Formula & Symmetry & Functional & Remark & Result \\
\hline
C9H6F3NOS & P21 & r2SCAN+rVV10 & - & bulk over shear modulus 2.20; longitudinal sound speed 3.28 km/s; transverse sound speed 1.75 km/s; mean sound speed 1.95 km/s; Debye temperature 262 K; minimum lattice thermal conductivity 0.77 W/(m K) \\
PdY4Te2Se & P2/m & r2SCAN+rVV10 & - & plasma frequency 2.68 eV; rms Fermi velocity 3.69 ×10⁵ m/s; resistivity times mean free path 26.6 ×10⁻¹⁶ Ω m²; lowest plasma frequency 2.28 eV; highest plasma frequency 3.03 eV; resistivity times mean free path along best axis 21.1 ×10⁻¹⁶ Ω m² \\
TiGaCs2Br6 & Immm & HSE06 hybrid DFT & - & calculated least direct gap 2.44 eV \\
Ni3(PO4)(P2O7) & P21/c & r2SCAN+U shifted to the HSE06 gap & - & refractive index at 589 nm (along b) 1.20; refractive index at 589 nm (nearly perpendicular to the bc plane) 1.54; refractive index at 589 nm (at 5° from c) 1.72 \\
SnNiSc & Pnma & r2SCAN meta-GGA & metallic, and in good metals electrons carry most of the heat & electronic thermal conductivity by Wiedemann Franz at 300 K 23 W/(m K); bulk over shear modulus 2.51; longitudinal sound speed 4.94 km/s; transverse sound speed 2.52 km/s; mean sound speed 2.82 km/s; Debye temperature 321 K; minimum lattice thermal conductivity 0.81 W/(m K) \\
LaAgCs2Br6 & Fm-3m & r2SCAN+rVV10 & - & calculated least direct gap 3.75 eV \\
Ag2CePbBr8 & P-1 & r2SCAN + SOC & - & valence spin splitting 0.00 meV; valence spin splitting coefficient α 0.00 eV Å; conduction spin splitting 0.00 meV; conduction spin splitting coefficient α 0.00 eV Å \\
W2Ta4Ti3 & P-1 & r2SCAN meta-GGA & - & net magnetic moment 0.19 μB per atom \\
Ni16Mg6As7 & Fm-3m & r2SCAN meta-GGA & - & bulk modulus 151 GPa \\
HgAgTlBr4 & P21/m & r2SCAN+rVV10 & - & formation energy -0.59 eV per atom \\
GaRh3Y2 & R-3m & r2SCAN meta-GGA & - & mean Bader charge (Y) 1.59 e; mean Bader charge (Rh) -1.10 e; mean Bader charge (Ga) 0.12 e \\
Ce2SiBr2 & R-3m & r2SCAN+rVV10 & - & cohesive energy 4.81 eV/atom; density 4.84 g/cm³ \\
Sc8CN3 & R-3m & r2SCAN meta-GGA & - & states at the Fermi level 0.59 per eV per atom \\
AuRuLa2 & P2/m & r2SCAN meta-GGA & - & permittivity at 633 nm (ε1) -1.1; permittivity at 633 nm (ε2) 27 \\
Ga3KRb & I4/mmm & r2SCAN shifted to the HSE06 gap & - & refractive index at long wavelengths 3.88; electronic permittivity 15.0; refractive index at 589 nm 5.07; birefringence at long wavelengths 0.410; birefringence at 589 nm 1.369; onset of direct absorption at 1 per μm 0.96 eV \\
In2Mg2TlCl7 & C2/m & HSE06 hybrid DFT & - & calculated band gap 4.00 eV \\
Lu2Ba3O7 & I4/mmm & r2SCAN meta-GGA & metallic, and in good metals electrons carry most of the heat & bulk over shear modulus 1.83; longitudinal sound speed 4.94 km/s; transverse sound speed 2.78 km/s; mean sound speed 3.09 km/s; Debye temperature 360 K; minimum lattice thermal conductivity 0.89 W/(m K) \\
BaBi2Al4O12 & I4/m & r2SCAN shifted to the HSE06 gap & - & onset of direct absorption at 1 per μm 3.77 eV; calculated onset above band gap 0.43 eV; onset of direct absorption at 10 per μm 4.16 eV; direct absorption at 589 nm 0.00 per μm; efficiency of an ideal solar cell 0.5 μm thick by direct absorption 0.4 % \\
Ag5LiCl8 & I-4 & r2SCAN meta-GGA & - & field gradient Vzz (Li) 0.12 ×10²¹ V/m²; field gradient's asymmetry (Li) 0.00; quadrupole coupling size (Li) 0.113 MHz; highest NQR line (Li) 0.057 MHz \\
SnCuNaS3 & P21/m & r2SCAN meta-GGA & - & distance to the next valence band 0.44 eV \\
Mn2PtI8 & C2/m & r2SCAN+U+rVV10 & - & sizes of spin moments (with spin-orbit coupling, Mn) 4.48 μB \\
GaLa3OS5 & Pnma & r2SCAN meta-GGA & - & electrons per atom (filled shells, La 5d) 1.5; band centre from the valence band top (filled shells, La 5d) -2.65 eV; electrons per atom (filled shells, La 4f) 0.2; band centre from the valence band top (filled shells, La 4f) -1.68 eV; electrons per atom (filled shells, Ga 4s) 0.9; band centre from the valence band top (filled shells, Ga 4s) -7.84 eV \\
Cs6SrBr8 & R-3 & r2SCAN+rVV10 & - & elastic constant (C15) -0.6 GPa \\
BiNd2O2 & I4/mmm & r2SCAN meta-GGA & - & electrons per atom (filled shells, O 2p) 4.8; band centre from the Fermi level (filled shells, O 2p) -4.34 eV \\
BaH6F8 & P-62c & r2SCAN meta-GGA & - & calculated band gap 8.64 eV \\
HfMg6O8 & Fm-3m & r2SCAN meta-GGA & - & mean electron effective mass 0.39 electron masses \\
antimony selenoiodide & P21/m & r2SCAN+rVV10 shifted to the HSE06 gap & - & calculated onset above band gap 0.37 eV; onset of direct absorption at 10 per μm 2.22 eV; direct absorption at 589 nm 8.1 per μm; efficiency of an ideal solar cell 0.5 μm thick by direct absorption 20.4 % \\
Zn4Ca3Ge4 & Immm & r2SCAN meta-GGA & - & bulk modulus 64 GPa \\
In3MnNa3S8 & R-3m & r2SCAN shifted to the HSE06 gap & - & calculated onset above band gap 0.21 eV; onset of direct absorption at 10 per μm 2.15 eV; direct absorption at 589 nm 9.0 per μm; efficiency of an ideal solar cell 0.5 μm thick by direct absorption 26.3 % \\
Ba4Sb2F & I4/mmm & r2SCAN+rVV10 & - & interband ε2 (3 eV) 8.3; interband ε2 (5 eV) 5.6 \\
GaZn2Au2Sc & P-3m1 & r2SCAN meta-GGA & - & plasma frequency 5.36 eV; rms Fermi velocity 7.41 ×10⁵ m/s; resistivity times mean free path 13.7 ×10⁻¹⁶ Ω m²; lowest plasma frequency 5.26 eV; highest plasma frequency 5.55 eV; resistivity times mean free path along best axis 13.4 ×10⁻¹⁶ Ω m² \\
ZnIr2Mo & P4/mmm & r2SCAN meta-GGA & - & interband ε2 (3 eV) 21; interband ε2 (5 eV) 10 \\